trigonal Ta₂HfC₃(101̄0) surface [P3̄m1] (5.5 Å film) was studied in PBE, where its average nearest-neighbor distance equals 2.045 Å, its film thickness (nucleus to nucleus) equals 4.341 Å and its shortest interatomic distance equals 1.987 Å.
Within PBEsol, the (110) surface of Fe2PtPd [Pmmm] (4.3 Å film) is found to have an average nearest-neighbor distance of 2.505 Å, a film thickness (nucleus to nucleus) of 2.275 Å and a shortest interatomic distance of 2.459 Å.
A film, in (001) orientation, of PdGe (about 10 Å thick, with Si for the outermost Ge) was studied in PBE, where its average nearest-neighbor distance equals 2.487 Å, its geometric thickness (center to center of the outermost atoms) equals 7.915 Å and its substituent–host nearest-neighbor distance in the film equals 2.419 Å.
orthorhombic Si₃CGe₂(100) surface [Imm2] (3.6 Å film) was studied in PBE, where its average nearest-neighbor distance equals 2.000 Å, its film thickness (nucleus to nucleus) equals 2.900 Å and its shortest interatomic distance equals 1.807 Å.
Within PBE+D3(BJ), a sheet of VSn2S6 [C2/m] (2 layers) is found to have an average nearest-neighbor distance of 2.451 Å, a geometric thickness (center to center of the outermost atoms) of 8.917 Å and an average layer-to-layer distance of 5.654 Å.
Within PBE, tetragonal Bi₂O₂Te(101) surface [I4/mmm] (7.7 Å film) is found to have an average nearest-neighbor distance of 2.363 Å, a film thickness (nucleus to nucleus) of 5.920 Å and a shortest interatomic distance of 2.170 Å.
Within rev-vdW-DF2, an atomically thin sheet of rhombohedral GeSe (3 layers) is found to have an average nearest-neighbor distance of 2.584 Å, a geometric thickness (center to center of the outermost atoms) of 9.222 Å and an average layer-to-layer distance of 3.913 Å.
An atomically thin sheet of trigonal ordered GaTe₀.₅Se₀.₅ [P3m1] (1 layer) was studied in PBE+D3(BJ), where its average nearest-neighbor distance equals 2.518 Å, its geometric thickness (center to center of the outermost atoms) equals 4.920 Å and its unit cell dimension a equals 3.931 Å.
Within PBE, tetragonal ordered Hf₀.₅Ti₀.₅O₂(100) surface [I4̄m2] (7.8 Å film) is found to have an average nearest-neighbor distance of 1.911 Å, a film thickness (nucleus to nucleus) of 6.600 Å and a shortest interatomic distance of 1.769 Å.
Within PBE, Heusler SnCo₂Ti(110) surface (6.5 Å film) is found to have an average nearest-neighbor distance of 2.521 Å, a film thickness (nucleus to nucleus) of 4.774 Å and a shortest interatomic distance of 2.452 Å.
tetragonal In₃P₂Sb(100) surface [I4̄m2] (4.4 Å film) was studied in PBE, where its average nearest-neighbor distance equals 2.566 Å, its film thickness (nucleus to nucleus) equals 5.176 Å and its shortest interatomic distance equals 2.502 Å.
An atomically thin sheet of 3R-MoSSe [R3m] (5 layers) was studied in PBE+D3(BJ), where its average nearest-neighbor distance equals 2.445 Å, its geometric thickness (center to center of the outermost atoms) equals 27.91 Å and its average layer-to-layer distance equals 6.168 Å.
Within PBEsol, the (100) surface of BAl2As2Sb [Imm2] (3.9 Å film) is found to have an average nearest-neighbor distance of 2.186 Å, a film thickness (nucleus to nucleus) of 2.630 Å and a shortest interatomic distance of 2.033 Å.
The (10-10) surface of LiC6 [P6/mmm] (3.7 Å film) was studied in PBEsol, where its average nearest-neighbor distance equals 1.466 Å, its film thickness (nucleus to nucleus) equals 2.354 Å and its shortest interatomic distance equals 1.288 Å.
Within PBE, tetragonal CdCaF₄(101) surface [P4/mmm] (12.7 Å film) is found to have an average nearest-neighbor distance of 2.360 Å, a film thickness (nucleus to nucleus) of 11.13 Å and a shortest interatomic distance of 2.346 Å.
tetragonal Zn₂SiO₄(110) surface [I4̄2d] (5.0 Å film) was studied in PBEsol, where its average nearest-neighbor distance equals 1.704 Å, its film thickness (nucleus to nucleus) equals 4.399 Å and its shortest interatomic distance equals 1.594 Å.